1. Cs2InBiI6 in R-3: LDA calculated bandgap 0.88 eV
2. YV2Al4 in I4/mmm: PBEsol atomic volume 16.5 Å^3/atom
3. zero-dimensional perovskite Cs$_4$PbBr$_6$, Ga$_\text{Pb}$, 1 in every 4 substituted: r2SCAN substitution energy 1.64 eV
4. BaMg$_2$Ag$_4$Zn in R$\bar{3}$m, (11$\bar{2}$0) facet, 4.6 Å thick film: HSE06 (remark: doubtful: it includes the strain energy of another functional's geometry) surface formation energy 0.64 J/m²